Calculated properties

compound  case  method  remark  result
amorphous SiO₂ with a surface OH concentration of 4.1 per nm²  reaction O-H* + (O)2SiHCl* → (O)3SiH* + HCl (later ligand exchange; following O-H* + SiHCl3 → O-SiHCl2* + HCl and then O-H* + O-SiHCl2* → (O)2SiHCl* + HCl; the grafted Si is bonded to two O of the surface), 1.45 nm² cell  ωB97M-V//r²SCAN+rVV10  r2SCAN+rVV10 missed its lab check on barriers; may be largely strain; one patch of a glass that a learned potential made  energy barrier 2.27 eV; reverse activation energy from the adsorbed products 0.55 eV
Si(100)-(2×1) passivated with one H per dimer atom (two per dimer)  etch step (*Si)2(*SiH)GeF + HF(g) → (*Si)2GeF2 + *SiH2 (HF breaking the Ge-Si dimer bond; Ge in place of the reacting Si atom), 1.18 nm² cell  r²SCAN+rVV10  this method missed its lab check on barriers  forward activation barrier starting from the adsorbed reactant 1.56 eV; transition state energy with respect to the separated reactants 1.07 eV; transition-state energy relative to the final state, E_TS − E_FS 1.80 eV